Computed values

When electron self-trapping in Cd4Te3Se [P-43m, no. 215] is calculated with r2SCAN+rVV10 (remark: no self-trapped carrier was found), the trapping energy is 0.00 eV.
We ran r²SCAN on hole self-trapping in α-PbO2-type magnesium fluoride and found that its trapping energy is 1.80 eV, its level above valence band is 4.52 eV and its distortion energy is 2.72 eV.